Computed values

## MgNi2IrO6 in R3, no. 146, substitutional cobalt impurity at the nickel site (site 1 of 2), 1 in 8
DFT-r2SCAN results
remark: doubtful
substitutional energy: -0.36 eV

## titanium orthosilicate(001) surface in P-421m, no. 113, 11.4 Å film
DFT-HSE06 results
γ_surf: 2.25 J/m²

## montroydite (mercury oxide) in Pnma, no. 62, substitutional arsenic impurity at the oxygen site, 1 in 16
r2SCAN+D3(BJ) results
lattice parameter along the a axis: 6.726 angstrom
b lattice parameter: 5.527 angstrom
c: 3.635 angstrom
mean dopant–neighbour distance over the 2 closest atoms: 2.423 angstrom
change in cell volume per atom: 3.960 %

## Cd6Zn4Se2Te5S3 in Pm, no. 6
DFT-PBEsol results
volume: 27.5 Å³/atom